Computed values

Within r2SCAN on r2SCAN+rVV10 geometries, a surface C atom (bonded to 2 H and Si, and to C of the adsorbate; 0.5 Å below the adsorbate-free surface's top heavy atom) beside reacted CF2 (turned into CHF2 (with H from the slab, on C)) on α-cristobalite SiO2(101) slab with 4.9 Si-bound CH3 per nm² of surface (adsorbate coverage of 0.61 per nm²) (remark: other products may be lower) is found to have a C Bader charge (ground state) of -0.69 e and a Q_Bader of C (final state, incl. core-hole charge) of -1.37 e.

Within r2SCAN on r2SCAN+rVV10 geometries, a C atom (in C5O5W; bonded to O and W, and to Ir of the surface; one of 2 alike) of the adsorbed product of the step W(CO)6 → W(CO)5* + CO* on clean Ir(111) (adsorbate coverage of 0.98 per nm²) (remark: the product may have lower forms) is found to have a C Bader charge (ground state) of 0.76 e, a Q_Bader of C (final state, incl. core-hole charge) of 0.09 e and a core-hole-induced increase in the adsorbate's Bader electron count (overestimates CT) of 1.02.

A C atom (in C5H7O2; bonded to 3 H and C; C-C 1.50 Å) of reacted acetylacetone (enol) (split into C5H7O2 (on Hf) and H (on O)) on hydroxyl-terminated monoclinic HfO2 (-111) (terminal OH: 2.3 nm⁻², bridging OH: 2.3 nm⁻², H2O: 2.3 nm⁻²) (adsorbate coverage of 0.76 per nm²) was studied in r2SCAN on r2SCAN+rVV10 geometries (remark: other products may be lower), where its C Bader charge (ground state) equals -0.06 e, its Q_Bader of C (final state, incl. core-hole charge) equals -1.13 e and its core-hole-induced increase in the adsorbate's Bader electron count (overestimates CT) equals 0.10.